Calculated properties

Crystal; Symmetry; Case; Theory; Remark; Result
InAl₂P₃; Imm2; -1.2% isotropic strain within the (001) plane; r2SCAN; -; theoretical smallest direct gap 1.936 eV
Pb2HfSnO6; R3; -; r2SCAN; doubtful: two programs disagree under PBEsol; lattice constant c 20.25 Å
Sn₃Ge₈Pb; P3m1; (112̄0) in-plane biaxial strain of -2.25%, no out-of-plane cell relaxation; sX-LDA; -; theoretical band gap 0.00 eV
NaIn₂I₃; Immm; -; PBEsol; -; volume 37.5 Å³ per atom